Calculated properties

Crystal & System & Functional & Thickness d from the bottommost to the topmost atom [angstrom] & Mean outward NN displacement Δr around the defect [angstrom] & Largest host-atom relaxation distance [angstrom] \\
\hline
Hf3S3Se2Te & neutral S antisite on the Se site (SSe) in a sheet, 36-atom supercell & r2SCAN & 3.263 & -0.012 & 0.027 \\